crystal, symmetry, theory, average DOS within approximately ±0.2 eV of the Fermi level [states/eV per atom], average Fermi velocity [10⁵ m/s]
IrCu3, Pmmm, r2SCAN+SOC, 0.723, 3.839